{"compound": "clean Cu(111) vs. hydroxylated m-ZrO2(-111) with 4.5 bridging OH/nm²", "system": "initial uptake of methoxo(methyl)bis(methylcyclopentadienyl)hafnium with no inhibitor, precursor pressure of 10 Pa", "method": "transition-state theory on optB88-vdW//r²SCAN+rVV10 (no better than guessing on published processes)", "remark": "r2SCAN+rVV10 missed its lab check on sticking probabilities; first steps on ideal surfaces, not a film's selectivity; the limits are for a further step that takes 1 s or no time; this approach missed its lab check on selectivity; uptake on Cu(111) may be too high", "lower bound on log10 of the ratio of uptake rates, Cu(111) to ZrO2, at 150 °C": -10.3, "lower bound on log10 of the ratio of uptake rates, Cu(111) to ZrO2, at 250 °C": -9.7, "lower bound on log10 of the ratio of uptake rates, Cu(111) to ZrO2, at 350 °C": -8.8, "upper limit of log10(R_Cu(111)/R_ZrO2) for uptake at 150 °C": -2.1, "upper limit of log10(R_Cu(111)/R_ZrO2) for uptake at 250 °C": -3.0, "upper limit of log10(R_Cu(111)/R_ZrO2) for uptake at 350 °C": -3.3}